Computed values

* ZnTe, P-on-Zn substitution, charge +1: PBEsol (remark: from a small supercell, whose images affect the defect strongly) onsite force constant Φ_ii of the phosphorus atom along any direction 5.7 eV/Å²